Calculated properties

When YSc₃Ni₈ (P3m1, no. 156) is calculated with DFT-r2SCAN, the formation enthalpy is -0.43 eV/atom.

When LiPaVS₄ (Imma, no. 74) is calculated with DFT-r2SCAN, the formation enthalpy is -1.64 eV/atom.

When FeMoN₂ (P6₃/mmc, no. 194) is calculated with DFT-r2SCAN, the formation enthalpy is -0.40 eV/atom.

We ran DFT-r2SCAN on CaRh₂Sb₂ (C2/m, no. 12) and found that its formation enthalpy is -0.73 eV/atom.

When LiCm2OsO6 (P21/c) is calculated with DFT-r2SCAN, the formation enthalpy is -2.59 eV/atom.

When Sr₂BiSe₄ (Pbam, no. 55) is calculated with r2SCAN+rVV10, the formation enthalpy is -1.43 eV/atom.

We ran DFT-r2SCAN on TlFeTiS₃ (P1̄, no. 2) and found that its formation enthalpy is -1.01 eV/atom.

When Hf₅Zn₃ (P4/mmm, no. 123) is calculated with DFT-r2SCAN, the formation enthalpy is -0.21 eV/atom.

When K₂NiVS₄ (Fddd, no. 70) is calculated with r2SCAN+rVV10, the formation enthalpy is -1.17 eV/atom.

When TaFeGe (P4/nmm, no. 129) is calculated with DFT-r2SCAN, the formation enthalpy is -0.27 eV/atom.

We ran DFT-r2SCAN on Ga(SO4)F (P-1) and found that its formation enthalpy is -1.87 eV/atom.

We ran DFT-r2SCAN on YCrSb3 (Pbcm) and found that its formation enthalpy is -0.55 eV/atom.

When Pr₆Si₄S₁₇ (P1̄, no. 2) is calculated with DFT-r2SCAN, the formation enthalpy is -1.71 eV/atom.

We ran DFT-r2SCAN on Ba₄Pd₂Al₃ (C2/m, no. 12) and found that its formation enthalpy is -0.45 eV/atom.

When Rh₂ZrSi (Cmcm, no. 63) is calculated with DFT-r2SCAN, the formation enthalpy is -1.03 eV/atom.

When Gd₂Mn₃Cu₉P₇ (P6̄, no. 174) is calculated with DFT-r2SCAN, the formation enthalpy is -0.57 eV/atom.